Simulation summary

[r2SCAN on HSE06 geometries] rutile GeO2 (P42/mnm), As on Ge's site next to F on O's site, charge +1, spin 1/2, about Cs symmetry, nucleus: O with 3 Ge at 1.87 to 1.91 Å, 4.33 Å from the atom with the most spin, mean of 2 alike (remark: this charge is never the stable one; in a test radical the isotropic part was over 25% off the all-electron value): ¹⁷O hyperfine coupling (Axx + Ayy + Azz)/3 = -16.2 MHz, anisotropic ¹⁷O hyperfine coupling constant b (A∥ = a + 2b) = -1.86 MHz
[DD-PBE0 on HSE06 geometries] HfSiO4 (I41/amd), Co on Hf's site, charge -2, spin 3/2, about Cs symmetry, nucleus: O with 1 Si at 1.61 Å, 1 Hf at 2.16 Å and 1 Co at 2.19 Å, 2.19 Å from the atom with the most spin: ¹⁷O hyperfine coupling (Axx + Ayy + Azz)/3 = -11.2 MHz, anisotropic ¹⁷O hyperfine coupling constant b (A∥ = a + 2b) = -1.65 MHz, Voronoi spin population of the atom = 0.020 electrons
[DD-PBE0 on HSE06 geometries] HfO2 (Pca21), Al on Hf's site next to N on O's site, charge +1, spin 1/2, on the O site with 3 Hf at a mean 2.10 Å, about C1 symmetry, nucleus: O with 1 Al at 1.93 Å and 2 Hf at 2.05 to 2.12 Å, 2.67 Å from the atom with the most spin (remark: the electron may be partly the host's own): ¹⁷O hyperfine coupling (Axx + Ayy + Azz)/3 = -5.18 MHz, anisotropic ¹⁷O hyperfine coupling constant b (A∥ = a + 2b) = -3.19 MHz, ¹⁷O CQ = 1.86 MHz, Voronoi spin population of the atom = 0.018 electrons
[HSE06 hybrid DFT] m-ZrO2, C_O–Si_Zr, charge +3, spin 1/2, on the O site with 3 Zr at a mean 2.09 Å, about C1 symmetry, nucleus: O with 1 C at 1.37 Å and 2 Zr at 2.14 to 2.21 Å, 1.37 Å from the atom with the most spin: ¹⁷O hyperfine coupling (Axx + Ayy + Azz)/3 = -11.9 MHz, anisotropic ¹⁷O hyperfine coupling constant b (A∥ = a + 2b) = -13.0 MHz, ¹⁷O CQ = -7.46 MHz, EFG asymmetry (Vxx − Vyy)/Vzz = 0.75, Voronoi spin population of the atom = 0.078 electrons, spin-up minus spin-down s occupation in the atom's PAW sphere = 0.001 electrons
[DD-PBE0 on HSE06 geometries] θ-Al2O3 (C2/m, monoclinic), Mg_Al–H_i, charge -1, spin 1/2, on the Al site with 6 O at a mean 1.93 Å, about C1 symmetry, nucleus: O with 3 Al at 1.78 to 1.87 Å, 2.25 Å from the atom with the most spin (remark: this charge is never the stable one): ¹⁷O hyperfine coupling (Axx + Ayy + Azz)/3 = -42.0 MHz, anisotropic ¹⁷O hyperfine coupling constant b (A∥ = a + 2b) = -6.60 MHz, ¹⁷O CQ = 3.01 MHz, Voronoi spin population of the atom = 0.038 electrons
[DD-PBE0 on HSE06 geometries] hexagonal La2O3 (P-3m1), Zr on La's site next to interstitial H, charge +1, spin 1/2, about C1 symmetry, nucleus: O with 1 H at 1.02 Å and 5 La at 2.47 to 2.94 Å, 1.02 Å from the atom with the most spin (remark: this charge is never the stable one): ¹⁷O hyperfine coupling (Axx + Ayy + Azz)/3 = -114 MHz, anisotropic ¹⁷O hyperfine coupling constant b (A∥ = a + 2b) = -16.7 MHz, ¹⁷O CQ = -6.04 MHz, Voronoi spin population of the atom = 0.102 electrons
[r2SCAN on HSE06 geometries] cubic MgO (Fm-3m, cubic), Li_Mg–N_O, charge 0, spin 1, about C2v symmetry, nucleus: O with 6 Mg at 2.09 to 2.14 Å, 2.92 Å from the atom with the most spin, mean of 2 alike (remark: in a test radical the isotropic part was over 25% off the all-electron value): ¹⁷O hyperfine coupling (Axx + Ayy + Azz)/3 = -5.38 MHz, anisotropic ¹⁷O hyperfine coupling constant b (A∥ = a + 2b) = -5.13 MHz
[DD-PBE0 on HSE06 geometries] tetragonal SrTiO3, point defect Ru_Ti, charge +2, spin 1, about C1 symmetry, nucleus: O with 1 Ru at 1.86 Å, 1 Ti at 2.16 Å and 2 Sr at 2.70 to 2.74 Å, 1.86 Å from the atom with the most spin, mean of 2 alike (remark: some of the distortion may be the host's own): ¹⁷O hyperfine coupling (Axx + Ayy + Azz)/3 = -2.97 MHz, anisotropic ¹⁷O hyperfine coupling constant b (A∥ = a + 2b) = -10.5 MHz, ¹⁷O CQ = 3.10 MHz, Voronoi spin population of the atom = 0.100 electrons
[r2SCAN on HSE06 geometries] β-Ga2O3 (C2/m), Ca on Ga's site next to a vacancy of O, charge 0, spin 1/2, on the O site with 3 Ga at a mean 1.91 Å and the Ga site with 6 O at a mean 2.00 Å, about C1 symmetry, nucleus: O with 3 Ga at 1.83 to 1.95 Å, 1.83 Å from the atom with the most spin (remark: this charge is never the stable one; in a test radical the isotropic part was over 25% off the all-electron value): ¹⁷O hyperfine coupling (Axx + Ayy + Azz)/3 = -50.8 MHz, anisotropic ¹⁷O hyperfine coupling constant b (A∥ = a + 2b) = -11.2 MHz
[HSE06 hybrid DFT] alpha-quartz SiO2 (P3_221, trigonal), Al_Si–Sn_Si, charge 0, spin 1/2, about C1 symmetry, nucleus: O with 1 Al at 1.82 Å and 1 Sn at 1.98 Å, with the most spin (remark: HSE06, which gave the structure, may spread the hole too far): ¹⁷O hyperfine coupling (Axx + Ayy + Azz)/3 = -41.4 MHz, anisotropic ¹⁷O hyperfine coupling constant b (A∥ = a + 2b) = -113 MHz, ¹⁷O CQ = -11.3 MHz, EFG asymmetry (Vxx − Vyy)/Vzz = 0.72, Voronoi spin population of the atom = 0.758 electrons, spin-up minus spin-down s occupation in the atom's PAW sphere = 0.011 electrons
[PBEsol on HSE06 geometries] rutile SnO2 (P42/mnm), Re on Sn's site, charge +2, spin 1/2, about D2h symmetry, nucleus: O with 3 Sn at 2.05 to 2.10 Å, 3.78 Å from the atom with the most spin, mean of 4 alike: ¹⁷O hyperfine coupling (Axx + Ayy + Azz)/3 = -14.2 MHz, anisotropic ¹⁷O hyperfine coupling constant b (A∥ = a + 2b) = -2.34 MHz, ¹⁷O CQ = 6.76 MHz, Voronoi spin population of the atom = 0.015 electrons
[HSE06 hybrid DFT] HfZrO4 (Pc), F on O's site next to La on Zr's site, polar orthorhombic phase, Hf and Zr in alternate (001) planes, charge -1, spin 1/2, on the O site with 1 Hf and 2 Zr at a mean 2.11 Å, about C1 symmetry, nucleus: O with 2 Hf at 2.13 to 2.19 Å and 2 Zr at 2.14 to 2.17 Å, 2.17 Å from the atom with the most spin (remark: this charge is never the stable one): ¹⁷O hyperfine coupling (Axx + Ayy + Azz)/3 = -1.94 MHz, anisotropic ¹⁷O hyperfine coupling constant b (A∥ = a + 2b) = -6.50 MHz, ¹⁷O CQ = -0.85 MHz, EFG asymmetry (Vxx − Vyy)/Vzz = 0.72, Voronoi spin population of the atom = 0.077 electrons, p-orbital spin population in the atom's PAW sphere = 0.019 electrons